1. cubic GaP, complex of a substitutional N impurity at the P site and a substitutional Si impurity at the Ga site, charge -1: DFT-r2SCAN (remark: such values missed their lab check, which had only other elements; one k-point can split like atoms by about 0.3 eV) P 2p ΔBE (initial state, defective minus perfect crystal, 2-atom average at 2.6 Å from the defect center) -0.05 eV, initial-state P 2p core-level shift ΔEB with respect to the perfect crystal for the atom at 2.7 Å from the defect centre -1.01 eV, Ga 2p ΔBE (initial state, defective minus perfect crystal, 2-atom average at 2.8 Å from the defect center) -0.23 eV, initial-state Ga 2p core-level shift ΔEB with respect to the perfect crystal for the atom at 2.9 Å from the defect centre -0.39 eV, initial-state ΔEB(Ga 2p) w.r.t. perfect crystal (avg. of 2 atoms at r = 4.0 Å from defect center, lower-valued of 2 site types at this r) -0.51 eV, gallium 2p initial-state chemical shift in binding energy, referenced to the perfect lattice and averaged over the 2 atoms in the higher-valued of 2 distinct sets lying 4.0 Å from the centre of the defect -0.34 eV